First-principles data

Crystal & Functional & Remark & Migration activation energy E_m of the F interstitial along [11̄0] [eV] & Migration activation energy E_m of the F interstitial along [221̄] [eV] \\
\hline
diffusion of F along a Σ9 (114)[11̄0] symmetrical tilt grain boundary in body-centred cubic W & GGA-PBEsol & the same calculation in r2SCAN missed its lab check & 0.87 & 3.86 \\